First-principles data

[transition-state theory on optB88-vdW//r2SCAN+rVV10] amorphous SiO₂ with 4.1×10¹⁴ OH/cm², reaction O-H* + Ru(EtCp)2 → O-Ru(EtCp)* + EtCpH (Ru(EtCp)2 = bis(ethylcyclopentadienyl)ruthenium) at a full inhibitor layer of butyltrihydroxysilane (bound by Si(nBu)(OH)3 + H* → SiC4H11O2* + H2O; 2.8 per nm²), less one molecule per cell,, 1.45 nm² cell, gas at 10 Pa (remark: not checked against measurements; one patch of a glass that a learned potential made; the separated products may be too high; the slab has a lower form; with estimated vibrations): −kB d ln k_des/d(1/T) of the gaseous product at 250 °C = 1.21 eV, decadic logarithm of the rate constant for release of the gaseous product from the surface in s⁻¹ at 250 °C = 6.0
[transition-state theory on optB88-vdW//r2SCAN+rVV10] amorphous Si3N4 with 4.3 F and 4.3 NH per nm², reaction N-H* + MoCl5 → N-MoCl4* + HCl, 1.16 nm² cell, gas at 10 Pa (remark: not checked against measurements; its edge-sharing tetrahedra may be unusually reactive; one patch of a glass that a learned potential made; the slab has a lower form): −kB d ln k_des/d(1/T) of the gaseous product at 250 °C = 0.38 eV, decadic logarithm of the rate constant for release of the gaseous product from the surface in s⁻¹ at 250 °C = 11.2
[transition-state theory on ωB97M-V//r2SCAN+rVV10] amorphous Al₂O₃ with 7.2×10¹⁴ OH/cm², reaction O-H* + APTES → O-Si(OEt)2(C3H8N)* + EtOH (APTES = (3-aminopropyl)triethoxysilane), 1.11 nm² cell, gas at 10 Pa (remark: not checked against measurements; one patch of a glass that a learned potential made; the slab has a lower form): −kB d ln k_des/d(1/T) of the gaseous product at 250 °C = 0.90 eV, decadic logarithm of the rate constant for release of the gaseous product from the surface in s⁻¹ at 250 °C = 8.5
[transition-state theory on rev-vdW-DF2//r2SCAN+rVV10] amorphous HfO2 with 6.7 OH per nm², reaction O-H* + Ru(EtCp)2 → O-Ru(EtCp)* + EtCpH (Ru(EtCp)2 = bis(ethylcyclopentadienyl)ruthenium) at a full inhibitor layer of trimethoxy(propyl)silane (bound by Si(nPr)(OMe)3 + H* → SiC5H13O2* + CH4O; 2.5 per nm²), less one molecule per cell,, 1.19 nm² cell, gas at 10 Pa (remark: not checked against measurements; a surface atom is drawn up, over an unknown barrier; one patch of a glass that a learned potential made; the separated products may be too high; with estimated vibrations): −kB d ln k_des/d(1/T) of the gaseous product at 250 °C = 1.24 eV, decadic logarithm of the rate constant for release of the gaseous product from the surface in s⁻¹ at 250 °C = 6.8
[transition-state theory on HSE06-D3(BJ)//r2SCAN+rVV10] amorphous Ta2O5 with 4.7 OH per nm², reaction O-H* + Mo(NMe2)4 → O-Mo(NMe2)3* + HNMe2 (with further changes of bonds; Mo(NMe2)4 = tetrakis(dimethylamido)molybdenum), 1.27 nm² cell, gas at 10 Pa (remark: not checked against measurements; its electronic state is in doubt; one patch of a glass that a learned potential made; other bonds change too; the path was followed in a higher electronic state; the slab has a lower form; with estimated vibrations): −kB d ln k_des/d(1/T) of the gaseous product at 250 °C = 0.56 eV, decadic logarithm of the rate constant for release of the gaseous product from the surface in s⁻¹ at 250 °C = 8.5